Simulation summary

AmMg2H6 (P4/mmm)
functional: r2SCAN
Mg–H nearest-neighbor distance: 1.80 Å
Am–H nearest-neighbor distance: 2.46 Å

Y4PtGa3 (Pmm2)
functional: r2SCAN
nearest-neighbour spacing d(Ga–Ga): 2.61 Å
Pt–Ga nearest-neighbor distance: 2.72 Å
Y–Pt nearest-neighbor distance: 2.97 Å
Y–Ga nearest-neighbor distance: 2.99 Å

Ca2PdO3 (Immm)
functional: r2SCAN
Pd–O nearest-neighbor distance: 1.96 Å
Ca–O nearest-neighbor distance: 2.27 Å

Sc4Ti2Si3N3 (C2/c)
functional: r2SCAN
Ti–N nearest-neighbor distance: 2.09 Å
Sc–N nearest-neighbor distance: 2.22 Å
nearest-neighbour spacing d(Si–Si): 2.52 Å

C8H14O4 (P21/c)
functional: r2SCAN+rVV10
H–O nearest-neighbor distance: 1.02 Å
C–H nearest-neighbor distance: 1.09 Å
C–O nearest-neighbor distance: 1.23 Å

BaYSi4 (Pbam)
functional: r2SCAN
nearest-neighbour spacing d(Si–Si): 2.37 Å
Y–Si nearest-neighbor distance: 2.98 Å
Ba–Si nearest-neighbor distance: 3.43 Å

HfRhSn (P-62m)
functional: r2SCAN
Rh–Sn nearest-neighbor distance: 2.67 Å
Hf–Rh nearest-neighbor distance: 2.88 Å

Tl2CaTa2O7 (C2/m)
functional: r2SCAN+rVV10
Ta–O nearest-neighbor distance: 1.88 Å
Tl–O nearest-neighbor distance: 2.61 Å
Ca–O nearest-neighbor distance: 2.67 Å

Ru3Ir5 (I-4m2)
functional: r2SCAN
Ru–Ir nearest-neighbor distance: 2.68 Å
nearest-neighbour spacing d(Ru–Ru): 2.68 Å
nearest-neighbour spacing d(Ir–Ir): 2.69 Å

V3NiRu2 (Cmmm)
functional: r2SCAN
V–Ni nearest-neighbor distance: 2.37 Å
V–Ru nearest-neighbor distance: 2.52 Å

La3Pt2Au3 (Cmcm)
functional: r2SCAN
Pt–Au nearest-neighbor distance: 2.78 Å
La–Au nearest-neighbor distance: 2.98 Å
La–Pt nearest-neighbor distance: 3.05 Å

FeGaCm3S7 (P63)
functional: r2SCAN
Ga–S nearest-neighbor distance: 2.25 Å
Fe–S nearest-neighbor distance: 2.48 Å
Cm–S nearest-neighbor distance: 2.81 Å

Sr2PdGa7 (P-4m2)
functional: r2SCAN
nearest-neighbour spacing d(Ga–Ga): 2.57 Å
Pd–Ga nearest-neighbor distance: 2.57 Å
Sr–Ga nearest-neighbor distance: 3.33 Å

VFe6Si (P4/mmm)
functional: r2SCAN
nearest-neighbour spacing d(Fe–Fe): 2.47 Å
Fe–Si nearest-neighbor distance: 2.47 Å
V–Fe nearest-neighbor distance: 2.47 Å

La4SiPBr2 (P2/m)
functional: r2SCAN+rVV10
La–P nearest-neighbor distance: 2.92 Å
La–Si nearest-neighbor distance: 2.94 Å
La–Br nearest-neighbor distance: 3.23 Å

Ba3Ag9Al2 (Immm)
functional: r2SCAN
Ag–Al nearest-neighbor distance: 2.69 Å
nearest-neighbour spacing d(Ag–Ag): 2.78 Å
Ba–Ag nearest-neighbor distance: 3.40 Å